When Cd(Ga) in GaPd3Ca2Ge4 in P-4m2, #115 (1 in 4) is calculated with HSE06 hybrid DFT, the density of states within about 0.4 eV of the Fermi level is 0.325 states/eV per atom.